* Cl_O in amorphous In-Ga oxide (In:Ga = 1:1), O site originally coordinated by two Ga (1.84, 1.84 Å) and one In (2.18 Å), Fermi level at the CBM, referenced to ½Cl2 and ½O2: HISS (remark: a learned potential made the glass; not checked against measurements; one site in one model) E_f (q = +1) 2.65 eV
* a free-standing (101) film of 4 cation layers cut from anatase (I41/amd) TiO2, 2×1 cell, with 2 × (O added as a peroxide) on each face per 39 Å² cell: one-shot HSE06 on r2SCAN+rVV10 orbitals and geometries (remark: not checked against measurements; one-shot gaps come out too wide in this compound; the k-mesh can miss a band edge) EA (average of both surfaces) 3.98 eV, computed energy band gap (counting any surface states) 4.13 eV
* amorphous InGaZnO4 (cooled at 3 K/ps), Zn atom (bonded to 5 O; 3.43 Å from the defect) at an O vacancy (charge 0; the missing O was bonded to 2 In and 1 Ga; nearest metals Ga at 1.6 Å, In at 1.8 Å, In at 2.4 Å, Ga at 3.3 Å and Zn at 3.4 Å): DFT-r2SCAN (remark: such values missed their lab check; a learned potential made the glass) ⁶⁷Zn NQCC (C_Q) -20.7 MHz, quadrupolar asymmetry parameter η_Q 0.51
* an extra Al atom in amorphous Na2Si2O5, charge +1, Fermi level at mid-gap, mean over cells' lowest sites: PBEsol on r2SCAN geometries (remark: not checked against measurements; a learned potential made the glass; charge or spin leaves the guest in some cells) formation energy with μ_Al = E(bulk Al) -1.34 eV, solution energy relative to an isolated Al atom -5.15 eV
* 2,3-dimethyl-1,3-butadiene adsorbed on α-cristobalite SiO2(101) with 4.9 single silanols per nm², intact molecule, surface coverage 0.61 nm^-2: r2SCAN+rVV10 shortest adsorbate-surface C(ads)···H(surf) contact (non-bonded) 2.15 angstrom
* the gas-phase dissociation IrHCl2 → IrHCl + Cl: B2GP-PLYP-D3(BJ)//ωB97X-D3(BJ) (remark: not checked against measurements) bond dissociation energy (BDE) at 0 K 3.77 eV
* thermal ALD of TiSi2 on Si-terminated C54-TiSi2(111) from TiCpCl3, then Si3H8, doses: 10 Pa for 2 s then 100 Pa for 10 s, with 5 s purges: a mean-field microkinetic model on RPBE//rev-vdW-DF2 (worse than guessing on published processes) (remark: this model missed its lab check; the model has no sink for the precursor's carbon, so any that stays limits growth; saturation is unsure, as dense layers rebuild the surface; no growth of TiSi2; that may be false, as this functional puts deposition too far uphill) net number of Si atoms deposited per unit area per cycle at 100 °C 0.00 atoms/nm², net number of Ti atoms deposited per unit area per cycle at 100 °C 0.00 atoms/nm², net number of Si atoms deposited per unit area per cycle at 200 °C 0.00 atoms/nm², net number of Ti atoms deposited per unit area per cycle at 200 °C 0.00 atoms/nm², net number of Si atoms deposited per unit area per cycle at 300 °C 0.00 atoms/nm², net number of Ti atoms deposited per unit area per cycle at 300 °C 0.00 atoms/nm²
* first transition state in the aqueous cleavage of the Si-Cl bond of Si(OH)3-Cl by F⁻, 3 further explicit waters, etchant at 1 mol/L, associative path; at this point: Si-F forms: B3LYP-D4/C-PCM internuclear distance of the scissile Si–Cl bond to the leaving group 2.127 angstrom, magnitude of the imaginary wavenumber 178 1/cm, Si···F distance for the bond being formed 2.331 angstrom, angle between the forming bond and the leaving-group bond 174 deg
* gas-phase reaction GaMe2(NHMe) → GaHMe2 + HN=CH2: transition-state theory on ωB97M-V//PBE0-D3(BJ) (remark: not checked against measurements) lg(k∞/s⁻¹) at T = 200 °C -5.8, lg(k∞/s⁻¹) at T = 300 °C -2.5, lg(k∞/s⁻¹) at T = 400 °C -0.2
* bare β-Si3N4(10-10) slab, etch step HCl(g) → Cl (on 1 Si) + H (on 1 N) (HCl splitting its H-Cl bond, starting over Si and N), 1.32 nm² supercell: HSE06-D3(BJ)//r2SCAN+rVV10 (remark: not checked against measurements) reactant adsorption energy (negative if bound) -0.69 eV
* gas-phase reaction Hf(N(CH3)2)3Cp + cyclo[NHSiH2NHSiH2] → Hf(cyclo[NSiH2NHSiH2])(N(CH3)2)3 + CpH, second reactant: a molecular model of a silazane ring of two Si; surface modeled: silicon nitride: transition-state theory with Eckart tunneling on ωB97M-V//ωB97X-D3(BJ) (remark: not checked against measurements; a structure keeps a stray imaginary mode) common logarithm of the high-pressure limiting rate coefficient in cm³ molecule⁻¹ s⁻¹ at 100 °C -30.2, common logarithm of the high-pressure limiting rate coefficient in cm³ molecule⁻¹ s⁻¹ at 200 °C -27.3, common logarithm of the high-pressure limiting rate coefficient in cm³ molecule⁻¹ s⁻¹ at 300 °C -25.3, common logarithm of the high-pressure limiting rate coefficient in cm³ molecule⁻¹ s⁻¹ at 400 °C -23.9
* HCOOH* + F* → HCOO* + HF* on Mo(321): harmonic transition-state theory on optB88-vdW//rev-vdW-DF2 (remark: the same calculation in rev-vdW-DF2 missed its lab check on barriers) log10 of the forward rate constant in s⁻¹ at 200 °C, per site at unit coverages 5.6, log10 of the forward rate constant in s⁻¹ at 300 °C, per site at unit coverages 6.8, log10 of the forward rate constant in s⁻¹ at 400 °C, per site at unit coverages 7.6, log10(k_rev/s⁻¹) at 300 °C, per site at unit coverages 11.5
* ZnMe2 adsorbed on bare CoSi2(111), ending in a Si-Co-Si trilayer, coverage 0.91 per nm², reacted: split into ZnCH3 (on Co) and CH3 (on Si), 1 Zn-C bond opened: rev-vdW-DF2 (remark: not checked against measurements; other products may be lower) reactive chemisorption energy, gas-phase reference (negative = exothermic) -2.07 eV
* the reaction HCO* → CO* + H* on Al/Co-terminated CoAl(110): r2SCAN+rVV10//rev-vdW-DF2 (remark: not checked against measurements; the slab's lower magnetic state isn't used) ΔE_rxn (species adsorbed separately) -1.18 eV
* slab model of the orthorhombic Pca21 HfO2 (001) surface (free-standing, 8 cation layers), polar direction [001], H2O taken up on top and bottom (2 each per 26 Å² cell), faces identified by the polarization of the freshly cut slab: PBEsol on r2SCAN+rVV10 geometries (remark: not checked against measurements) E(parent bulk) − E(monoclinic P21/c bulk) 60.0 meV per cation
* Ba3Rh4Ge16 (I4/mmm), r2SCAN structure: r2SCAN with spin–orbit coupling + Boltzmann transport with a constant mean free path (remark: the same calculation in r2SCAN missed its lab check) low-field Hall coefficient R_0 for H ∥ a at T = 295 K 1.35 ×10⁻¹⁰ m³/C, normal Hall coefficient at 295 K in a weak magnetic field parallel to c (negative for n-type conduction) 1.11 ×10⁻¹⁰ m³/C, ordinary R_H at 295 K (low-field limit, directional average, negative if electron-like) 1.27 ×10⁻¹⁰ m³/C